Q: What does DFT-HSE06 give for ZnGeSb (P-3m1, no. 164)?
A: The mean density of states in a window of roughly ±0.2 eV centred on E_F is 0.138 states/eV per atom.

Task: estimate the DFT-PBEsol result for MgLaPd (C2/m) (at 2 GPa).
Answer: mean density of states in a window of roughly ±0.2 eV centred on E_F 0.816 states/eV per atom

Task: estimate the r2SCAN+D3(BJ) result for Ce2GeCl2 (P-3m1, no. 164) (P = 6 GPa).
Answer: mean density of states in a window of roughly ±0.2 eV centred on E_F 3.434 states/eV per atom, DOS spin polarization near E_F 92.90 % and largest atomic spin magnetic moment 0.749 μ_B

Task: estimate the PBEsol+SOC result for FeRh4AgGa2 (P4/mmm).
Answer: mean density of states in a window of roughly ±0.2 eV centred on E_F 0.500 states/eV per atom, largest atomic spin magnetic moment 3.142 μ_B and largest absolute orbital contribution to an atom's magnetic moment 0.064 μ_B

Task: estimate the LAK result for CoCuBi3 (P6_3mc, no. 186) (in the CoCuSn3 lattice).
Answer: mean density of states in a window of roughly ±0.2 eV centred on E_F 0.547 states/eV per atom

Q: What does DFT-PBEsol give for Zr2MnHg (P4/mmm, no. 123) (P = 7.5 GPa)?
A: The mean density of states in a window of roughly ±0.2 eV centred on E_F is 0.821 states/eV per atom and the mean magnitude of the group velocity on the Fermi surface is 3.295 10⁵ m/s.

Task: estimate the HISS result for FePt2Rh (I-4m2, no. 119).
Answer: mean density of states in a window of roughly ±0.2 eV centred on E_F 0.334 states/eV per atom, DOS spin polarization near E_F -29.25 % and largest atomic spin magnetic moment 3.631 μ_B

Q: What does DFT-HSE06 give for TiPtGe (P4/nmm, no. 129) (ε_biax = +1.5% in the (001) plane)?
A: The mean density of states in a window of roughly ±0.2 eV centred on E_F is 0.228 states/eV per atom.

Q: What does optB88-vdW give for Au6CuAl2 (C2/m) (+3.6% biaxial strain in the (001) plane)?
A: The mean density of states in a window of roughly ±0.2 eV centred on E_F is 0.305 states/eV per atom.

Task: estimate the DFT-r2SCAN result for Au2PSe (R-3m, no. 166).
Answer: mean density of states in a window of roughly ±0.2 eV centred on E_F 0.429 states/eV per atom and mean magnitude of the group velocity on the Fermi surface 8.368 10⁵ m/s

Q: What does DFT-r2SCAN give for Pd2Ni3GeSi3 (Amm2, no. 38) ([010], [100] shear strain component = +2.4%) (remark: doubtful)?
A: The mean density of states in a window of roughly ±0.2 eV centred on E_F is 0.324 states/eV per atom.

Q: What does DFT-HSE06 give for yttrium antimonide (Pm-3m, no. 221) (in the LaSb lattice)?
A: The mean density of states in a window of roughly ±0.2 eV centred on E_F is 0.420 states/eV per atom.

Q: What does DFT-r2SCAN give for Hf4MnRh3 (P4/mmm, no. 123)?
A: The mean density of states in a window of roughly ±0.2 eV centred on E_F is 0.575 states/eV per atom.

Q: What does OFR2 give for BaIr (R-3m, no. 166)?
A: The mean density of states in a window of roughly ±0.2 eV centred on E_F is 1.390 states/eV per atom and the mean magnitude of the group velocity on the Fermi surface is 2.647 10⁵ m/s.

Task: estimate the DFT-PBEsol result for Sr2IrAl2 (C2/m, no. 12).
Answer: mean density of states in a window of roughly ±0.2 eV centred on E_F 0.628 states/eV per atom

Task: estimate the mTASK result for ordered BaIn2.5Al1.5 (P-4m2, no. 115) (P = 1.5 GPa) (remark: doubtful).
Answer: mean density of states in a window of roughly ±0.2 eV centred on E_F 0.215 states/eV per atom

Task: estimate the DFT-r2SCAN result for Fe4Ni5 (I4/m, no. 87) (P = 10 GPa).
Answer: mean density of states in a window of roughly ±0.2 eV centred on E_F 0.792 states/eV per atom, DOS spin polarization near E_F -63.08 % and largest atomic spin magnetic moment 2.862 μ_B

Task: estimate the v2-sregTM result for Ca3CuN2O (P4/mmm) (+3% uniaxial strain along [001], other dimensions held).
Answer: mean density of states in a window of roughly ±0.2 eV centred on E_F 0.559 states/eV per atom

Task: estimate the DFT-PBEsol result for Cr3Ir (Pm-3n, no. 223).
Answer: mean density of states in a window of roughly ±0.2 eV centred on E_F 1.474 states/eV per atom

Q: What does DFT-PBEsol give for CuTlTe2 (I-42d, no. 122) ([100], [001] shear strain component = +1.12%)?
A: The mean density of states in a window of roughly ±0.2 eV centred on E_F is 0.132 states/eV per atom, the E(ε) − E(0) is 0.287 meV/atom and the stress in shear is 0.258 GPa.

Q: What does DFT-PBEsol give for Mn2Hf2CSi2 (I4/mmm, no. 139)?
A: The mean density of states in a window of roughly ±0.2 eV centred on E_F is 0.620 states/eV per atom, the DOS spin polarization near E_F is -19.28 %, the polycrystalline shear modulus in the Voigt-Reuss-Hill approximation is 119.4 GPa, the modulus of elasticity (Hill average) is 298.7 GPa, the elastic tensor component C11 is 395.0 GPa and the elastic tensor component C12 is 143.5 GPa.

Q: What does DFT-PBEsol give for SnV2Te4 (C2/m, no. 12)?
A: The mean density of states in a window of roughly ±0.2 eV centred on E_F is 0.573 states/eV per atom.

Task: estimate the WC result for CoPt4Ni3 (I4/mmm) (at 4.5 GPa).
Answer: mean density of states in a window of roughly ±0.2 eV centred on E_F 1.413 states/eV per atom, DOS spin polarization near E_F -54.94 % and largest atomic spin magnetic moment 1.864 μ_B

Q: What does DFT-PBEsol give for InAl4N2As3 (R3m) (on the lattice of InGa4N2As3)?
A: The mean density of states in a window of roughly ±0.2 eV centred on E_F is 0.096 states/eV per atom.

Task: estimate the WC result for Heusler MnCo2Si (ε_biax = -1.6% in the (001) plane).
Answer: mean density of states in a window of roughly ±0.2 eV centred on E_F 0.311 states/eV per atom, mean magnitude of the group velocity on the Fermi surface 4.999 10⁵ m/s, DOS spin polarization near E_F 92.79 % and largest atomic spin magnetic moment 2.848 μ_B
Measurements on unstrained MnCo2Si (Heusler, Fm-3m) find an ordered moment of 3.57 μB (for Mn).

Task: estimate the DFT-r2SCAN result for L12 TiNi3 (Pm-3m) (remark: doubtful: the average over energy may be far from the value at the Fermi level itself, and can even change the other way).
Answer: mean density of states in a window of roughly ±0.2 eV centred on E_F 0.398 states/eV per atom

Q: What does v2-sregTM give for LiTiSn2O6 (I4/m, no. 87)?
A: The mean density of states in a window of roughly ±0.2 eV centred on E_F is 0.242 states/eV per atom.

Q: What does DFT-r2SCAN give for Cu2AuGaSe4 (I-42m, no. 121)?
A: The mean density of states in a window of roughly ±0.2 eV centred on E_F is 0.622 states/eV per atom.

Q: What does OFR2 give for Pt5Mn (P4/mmm, no. 123) (remark: not the ground state)?
A: The mean density of states in a window of roughly ±0.2 eV centred on E_F is 1.239 states/eV per atom, the DOS spin polarization near E_F is 19.93 % and the largest atomic spin magnetic moment is 3.716 μ_B.

Task: estimate the DFT-PBEsol result for Ni3CuAl2 (P3m1, no. 156).
Answer: mean density of states in a window of roughly ±0.2 eV centred on E_F 0.712 states/eV per atom

Task: estimate the PBEsol+SOC result for Ni2AlB2 (Cmmm).
Answer: mean density of states in a window of roughly ±0.2 eV centred on E_F 0.239 states/eV per atom

Task: estimate the DFT-PBEsol result for Mg2Au2Ga (Immm, no. 71) (ε_biax = +2% in the (010) plane).
Answer: mean density of states in a window of roughly ±0.2 eV centred on E_F 0.306 states/eV per atom, E(ε) − E(0) 5.000 meV/atom and mean in-plane normal stress in the tension-positive convention 2.286 GPa